DFT results

- galena (PbS) [Fm-3m], O on S's site: HSE06 (remark: this method missed its lab check) only stable charge state q 0.00 e
- intermediate complex in the ligand exchange WBr5 + TiCl4 → WBr4Cl + TiBrCl3 in the gas phase, spin doublet, holding both the reactant bond and the product bond: ωB97X-D3(BJ) length of the W–Br bond that is cleaved in the reaction 2.56 angstrom, Mayer bond order for the tungsten–bromine bond that undergoes cleavage in the reaction 0.69, length of the Ti–Cl bond that is cleaved in the reaction 2.55 angstrom, Mayer bond order for the titanium–chlorine bond that undergoes cleavage in the reaction 0.48, d(W–Cl) for the bond formed by the reaction 2.41 angstrom, tungsten-chlorine bond order from Mayer analysis for the bond that the reaction forms 0.73
- AlN, gallium replacing aluminum paired with a native nitrogen interstitial, charge +2, spin 1/2, about C1 symmetry, nucleus: N with 4 Al at 1.83 to 1.90 Å, 3.7 Å from the atom with the most spin: HSE06 ¹⁴N isotropic hyperfine coupling constant 4.58 MHz, dipolar hyperfine coupling T of ¹⁴N (A∥ = A_iso + 2T) 1.53 MHz, ¹⁴N NQCC -0.35 MHz, quadrupole asymmetry parameter 0.81, spin density integrated over the atom's Voronoi cell 0.026 electrons, site-projected net spin of s character (PAW sphere) 0.002 electrons
- (110) face of bare copper, ordered monolayer of the carboxylic acid C5H10O2 (R-COOH → RCOO* + ½ H2, R = butyl), packing density 4.46 molecules/nm², 2 per supercell: BEEF-vdW on rev-vdW-DF2 geometries (remark: this kind of calculation missed its lab check; such changes were mostly too negative; a thicker slab binds a little more weakly) work function shift ΔΦ on coating -0.15 eV
- cubic GaSb [F-43m, no. 216], stretched along [100] with all other stress components relaxed to a constant 2 GPa hydrostatic tension, stress and strain in excess of their hydrostatic values: r2SCAN transverse strain along [010] at 1% tensile strain -0.2 %, transverse strain along [010] at 2.5% tensile strain -0.6 %, transverse strain along [010] at 5% tensile strain -1.2 %, transverse strain along [010] at 7.5% tensile strain -1.6 %, transverse strain along [010] at 10% tensile strain -2.0 %, transverse strain along [010] at 12.5% tensile strain -2.3 %
- ZnO, fluorine replacing oxygen paired with sodium replacing zinc, charge 0, Cs symmetry, local vibrational mode: the highest of 2, shared by the defect's F and Na, in a phonon gap: r2SCAN (remark: its lab check passed, but had no case like this) harmonic wavenumber 323 cm-1
- the transition state for diffusion of N into the Si-terminated C49-TiSi2(021) surface, axes a < c < b, 1.2 N atoms/nm², between its most stable site on the surface and that up to 2.37 Å deep: rev-vdW-DF2 (remark: the real surface would probably be partly covered by its own adatoms) signed vertical distance of N above the clean slab's top atoms -2.34 angstrom, nearest-neighbor N–Si distance 1.75 angstrom, nearest-neighbor N–Ti distance 1.98 angstrom, Bader net atomic charge Q(N) -2.09 e
- rhombohedral perovskite LaAlO3, interstitial arsenic atom, each chemical potential set to the energy per atom of the pure element: HSE06 (remark: a lower state may be missing; not checked against measurements) formation energy (EF = Eg/2) 8.45 eV, defect charge state q (EF at midgap) 1 e, E_form at the VBM (q = +3) 0.74 eV, E_form at the VBM (q = +1) 5.71 eV, E_form at the VBM (q = -1) 13.64 eV
- (111) surface of germanium with every outermost atom terminated by a single hydrogen atom, etch step (*Ge)SiF3 → *GeF + SiF2(g) (SiF2 leaving), A_cell = 1.25 nm²: rev-vdW-DF2//r²SCAN+rVV10 (remark: not checked against measurements) energy change to the adsorbed products prior to desorption 2.35 eV
- amorphous InGaZnO_x (In/Ga/Zn molar ratio 1/1/4), O atom (neighbours Ga at 1.96 Å (which has 4 O), Zn at 1.97 Å (4 O), Zn at 2.14 Å (4 O), Zn at 2.14 Å (4 O); 1.78 Å from the defect) at an O vacancy (charge +2; the missing O was bonded to 1 Ga and 3 Zn; nearest metals Ga at 1.8 Å, Zn at 2.0 Å, Zn at 2.3 Å, Zn at 2.5 Å and Ga at 2.9 Å): HSE06 ΔSCF on r²SCAN geometries (remark: not checked against measurements; a learned potential made the glass; without the cell's charged background, about 0.2 eV higher per unit of positive charge) O 1s core-level shift (CLS) from the mean O binding energy in the pristine film 0.68 eV
- a single Au adatom at an A step (with a square microfacet) of Rh(111): transition-state theory on PBEsol (remark: the same calculation in r2SCAN+rVV10 missed its lab check on barriers; only a scale, as the barrier is under 3 kT) terrace site-to-site jump frequency per path at 400 °C 1.1e+11 s⁻¹
- Al(CH3CH(CH2)CH3)Cl2/Ni2Al3(10-11) (Al-terminated): detailed balance with unit sticking on rev-vdW-DF2 (remark: this method missed its lab check on binding energies) log10 of the desorption rate constant in s⁻¹ at 200 °C -7.9, log10 of the desorption rate constant in s⁻¹ at 300 °C -3.4, log10 of the desorption rate constant in s⁻¹ at 400 °C -0.3
- amorphous-phase As2Se3, reaction As-Se + H2 → As-H + H-Se of one molecule with one As-Se bond, no molecule present yet, one scissile bond of 2.67 Å chosen for a low-energy TS, As to be attacked linked to 3 Se, leaving-group Se linked to 2 As at 108° to that bond: r²SCAN+rVV10 (remark: a learned potential made the glass) atoms-in-molecules (AIM) charge on the As undergoing attack 0.57 e, q_Bader(leaving Se) -0.43 e
- sapphire (Al2O3), interstitial cobalt atom, charge +2, spin 3/2, about Ci symmetry, nucleus: O with 4 Al at 1.90 to 2.09 Å and 1 Co at 1.98 Å, 1.98 Å from the atom with the most spin, mean of 2 alike: r²SCAN on HSE06 geometries eQV_zz/h at the ¹⁷O nucleus 1.90 MHz, spin density integrated over the atom's Voronoi cell 0.075 electrons
- Mg diffusion along the coincidence interface of Cu(111) with N-terminated wurtzite AlN(000-1), periodic interface cell with 13:9 surface cells, 13.9° between the lattices, AlN strain -2.2% × -2.2%: RPBE (remark: the same calculation in r2SCAN missed its lab check; an idealized interface; the cell's two interfaces act on each other across the thin layer) activation energy Q for diffusion parallel to [-101], incl. any defect formation 1.28 eV, activation energy Q for diffusion parallel to [1-21], incl. any defect formation 1.28 eV, activation energy in the easiest direction minus the bulk value -0.27 eV, Qgb,min − Q_bulk + E_seg -1.85 eV
- gas-phase protolytic release of MeCpH from (MeCp)Rh(chd) by HCOOH, leaving Rh(HCOO)(chd), MeCpH: 1-methylcyclopentadiene, chd: 1,3-cyclohexadiene: r²SCAN-D4//ωB97X-D3(BJ) (remark: the same calculation in ωB97M-V missed its lab check on activation energies; the saddle lies below the separated products) H(TS) − H(separated reactants) at 298 K on the singlet (S = 0) surface 80.0 kJ mol⁻¹
- dissociation of adsorbed CH3CH2OH into adsorbed CH3CH2O and H on CO-precovered Mo(110) (10.7 CO per nm²), slab cell with a surface area of 1.12 nm²: RPBE//rev-vdW-DF2 reverse barrier referenced to the products adsorbed separately 1.25 eV, transition-state destabilisation relative to the clean surface, both energies referenced to the gas (positive = less stable) 1.53 eV
- α-cristobalite SiO2(101) with 4.9 single silanols per nm², reaction O-Al(iBu)2* + NH3 → O-Al(iBu)(NH2)* + isobutane (co-reactant's ligand exchange; following O-H* + Al(iBu)3 → O-Al(iBu)2* + isobutane; the grafted Al is bonded to one O and one OH of the surface), 1.63 nm² cell: transition-state theory on HSE06-D3(BJ)//r²SCAN+rVV10 with a ωB97M-V cluster correction (remark: r2SCAN+rVV10 missed its lab check on barriers; a barrierless path may exist) lg(r/s⁻¹) per vacant site for reaction from the gas phase at 300 °C and 1 Torr 2.8, lg(r/s⁻¹) per vacant site for reaction from the gas phase at 400 °C and 1 Torr 2.7, common logarithm of the rate coefficient in s⁻¹ for reaction from the adsorbed state at T = 100 °C -0.4, common logarithm of the rate coefficient in s⁻¹ for reaction from the adsorbed state at T = 200 °C 2.3, common logarithm of the rate coefficient in s⁻¹ for reaction from the adsorbed state at T = 300 °C 4.1, common logarithm of the rate coefficient in s⁻¹ for reaction from the adsorbed state at T = 400 °C 5.4
- amorphous InGaZnO_x (In/Ga/Zn molar ratio 3/1/2), Zn atom (bonded to 4 O; 2.82 Å from the defect) at interstitial H (charge -1; as a hydroxyl; nearest metals Ga at 2.3 Å, Zn at 2.5 Å, In at 2.6 Å, In at 2.8 Å and Zn at 2.8 Å): r2SCAN (remark: not checked against measurements; a learned potential made the glass; it may ionize in a larger cell; metals trap two of the electrons, and in HSE06 such forms are almost never as stable as charge +1; without the cell's charged background, about 0.2 eV higher per unit of positive charge; with the core hole its sign may differ) ΔEB(Zn 1s, initial state) with respect to the pristine-film Zn average -0.09 eV, defect-induced initial-state shift in the Zn 1s binding energy of the same atom 0.23 eV
- unsupported 6-cation-layer (001) slab cleaved from ferroelectric o-HfO2 (Pca21), polar axis c, 1×2 cell, with 2 × (OH⁻ added on the positive face and H⁺ added on the negative face), doped with 1 N for O and 1 F for O per 52 Å² cell, dopants in the outermost cation layer at the polarization's positive face: r²SCAN+rVV10 (remark: not checked against measurements; includes a lasting rearrangement of the host) mean doping-induced bond-vector change in cation layer 1 from the positive polar face 0.07 angstrom, mean doping-induced bond-vector change in cation layer 2 from the positive polar face 0.03 angstrom, mean doping-induced bond-vector change in cation layer 3 from the positive polar face 0.01 angstrom, mean doping-induced bond-vector change in cation layer 4 from the positive polar face 0.00 angstrom, mean doping-induced bond-vector change in cation layer 5 from the positive polar face 0.00 angstrom, mean doping-induced bond-vector change in cation layer 6 from the positive polar face 0.00 angstrom
- amorphous InGaZnO_x (In/Ga/Zn molar ratio 1/3/2), O atom (bonded to 3 Ga at 1.83 to 2.02 Å), undefected host, quenched structure no. 6: HSE06 on r²SCAN geometries (remark: such values missed their lab check; a learned potential made the glass) ¹⁷O C_Q 3.49 MHz
- bare NiAl(110), ordered monolayer of the carboxylic acid C19H38O2 (R-COOH → RCOO* + ½ H2, R = octadecyl), 3.46 molecules per nm², 2 per cell: r²SCAN+rVV10 on rev-vdW-DF2 geometries (remark: not checked against measurements) average reaction energy per adsorbate (uncoated surface and gas as reference, negative = favourable) -2.93 eV, substrate workfunction (WF) before SAM deposition 4.86 eV
- SiC [P63mc], B on Si's site at the threading edge (a-type) dislocation, 4H polytype, Burgers vector 1/3⟨11-20⟩, line along [0001], glide plane (1-100), lowest core structure found, one defect per 10.1 Å of line: dielectric-dependent r²SCAN hybrid on r²SCAN geometries (remark: the same calculation in r2SCAN missed its lab check in Si; the core shifts or is rebuilt, so it depends on the defects' spacing; may not be converged with the cell's size; a better reconstructed core would probably bind less) dislocation binding energy of the defect with charge -1, positive if attractive 2.37 eV
- amorphous-phase Hf2Si2O5N2, one H2 molecule, most stable site in a single supercell, center 2.5 Å from the nearest unperturbed host atom, shortest guest–host distance d(H–O) = 2.47 Å: PBE0-D3(BJ) on r²SCAN+rVV10 geometries (remark: not checked against measurements; a learned potential made the glass) incorporation energy E_inc (free-gas reference, negative means bound) 0.00 eV